GGA-PBEsol gives LaYV2O8 (space group I-4m2, #119) a mean electron mass of 1.15 electron masses. r²SCAN gives HgGa4As4S (space group R3m, #160) a mean electron mass of 0.05 electron masses. rev-vdW-DF2 gives NaBa2AgBr6 (space group R3) (remark: doubtful: it relaxed to a cell whose proportions differ from the given one's by over 8%) a mean electron mass of 0.33 electron masses. GGA-PBEsol gives KRbMg3GeP4 (space group P2, #3) a mean electron mass of 0.42 electron masses.